Computed values

monoclinic LaThN2I (P21/m, No. 11) by HSE06 hybrid DFT -> shortest La–neighbor distance in the first coordination shell 2.392 Å, maximum distance from La to its first-shell neighbors 2.500 Å
monoclinic La2Rh2Ag (P2/m, No. 10) by r2SCAN meta-GGA -> shortest La–neighbor distance in the first coordination shell 2.858 Å, maximum distance from La to its first-shell neighbors 2.859 Å
monoclinic La2Ag2O5 (C2/m, No. 12) by r2SCAN meta-GGA -> shortest La–neighbor distance in the first coordination shell 2.384 Å, maximum distance from La to its first-shell neighbors 2.795 Å
double perovskite NaLa2TaO6 by r2SCAN meta-GGA -> shortest La–neighbor distance in the first coordination shell 2.372 Å, maximum distance from La to its first-shell neighbors 2.826 Å